{"formula": "AlSn5Ge8Te14", "sg": "P1, #1", "case": "small pair separation", "xc": "DFT (PBEsol)", "closest separation of the Al atom pair [angstrom]": 4.222}
{"formula": "AlIn8As9", "sg": "Cm", "case": "close pair", "xc": "HSE06 hybrid DFT", "closest separation of the Al atom pair [angstrom]": 4.210}